Computed values

Within CCSD(T)//ωB97X-D3(BJ), the insertion reaction VOCl3 + SiCl2 → VO(SiCl3)Cl2 in the gas phase (remark: the same calculation in ωB97M-V missed its lab check on activation energies; part of the path wasn't followed, so the barrier may be higher; its basis overbinds saddles with such heavy atoms, so the barrier is probably too low) is found to have a ΔH‡ (298 K, singlet, vs. separated reactants) of 3.3 kJ mol⁻¹.